{"compound": "Er4MgCo", "space_group": "F-43m", "method": "r²SCAN", "remark": "4f moments left out", "total magnetic moment per atom [Bohr magnetons per atom]": 0.00}
{"compound": "MnSb2Se5", "space_group": "P21/m", "method": "HSE06+D3", "remark": "the magnetic order is undecided", "total magnetic moment per atom [Bohr magnetons per atom]": 0.00}
{"compound": "monoclinic Pt2Pd2Mn", "space_group": "C2/m", "method": "r²SCAN", "total magnetic moment per atom [Bohr magnetons per atom]": 0.00}
{"compound": "orthorhombic IrRu2V", "space_group": "Cmcm", "method": "r²SCAN", "total magnetic moment per atom [Bohr magnetons per atom]": 0.10}
{"compound": "tetragonal VMnZn2N4", "space_group": "I-42m", "method": "r²SCAN", "remark": "the magnetic order is undecided", "total magnetic moment per atom [Bohr magnetons per atom]": 0.00}
{"compound": "CaYH4", "space_group": "P4/mmm", "method": "r²SCAN", "total magnetic moment per atom [Bohr magnetons per atom]": 0.00}
{"compound": "rhombohedral Mn3CrTiHf", "space_group": "R3m", "method": "r²SCAN", "total magnetic moment per atom [Bohr magnetons per atom]": 0.55}
{"compound": "ZnMo2O5", "space_group": "P-1", "method": "r²SCAN", "total magnetic moment per atom [Bohr magnetons per atom]": 0.00}
{"compound": "Mn2Pd3S6", "space_group": "R-3m", "method": "r²SCAN", "total magnetic moment per atom [Bohr magnetons per atom]": 0.73}
{"compound": "hexagonal Ru3YP4", "space_group": "P-6m2", "method": "r2SCAN+rVV10", "total magnetic moment per atom [Bohr magnetons per atom]": 0.00}
{"compound": "Ga2MoSe6", "space_group": "P63/mmc", "method": "r2SCAN+rVV10", "total magnetic moment per atom [Bohr magnetons per atom]": 0.00}
{"compound": "orthorhombic BiGaO5C", "space_group": "Pbcm", "method": "r2SCAN+rVV10", "total magnetic moment per atom [Bohr magnetons per atom]": 0.00}
{"compound": "Cs2NaAlF6", "space_group": "Fm-3m", "method": "r²SCAN", "total magnetic moment per atom [Bohr magnetons per atom]": 0.00}
{"compound": "AgTiVO5", "space_group": "Cc", "method": "r2SCAN+rVV10", "total magnetic moment per atom [Bohr magnetons per atom]": 0.00}
{"compound": "hexagonal CuYO3", "space_group": "P6_3cm", "method": "r²SCAN", "total magnetic moment per atom [Bohr magnetons per atom]": 0.00}
{"compound": "tetragonal In3ScSe6", "space_group": "P-4m2", "method": "r2SCAN+rVV10", "total magnetic moment per atom [Bohr magnetons per atom]": 0.00}